- aqueous [Hf(C6H4O2)(OH)3(H2O)]⁻, distorted octahedral, singlet, ligand bound by 2 phenolic O; ligand, in any protonation state: catecholate: B3LYP-D4/C-PCM with no outer waters shortest bond length from Hf to the ligand's phenolic O 2.132 Å, longest bond length from Hf to the ligand's phenolic O 2.147 Å, d_min(Hf–OH) 2.034 Å, length of the longest hafnium–hydroxide bond 2.044 Å, length of the Hf–O(aqua) bond 2.389 Å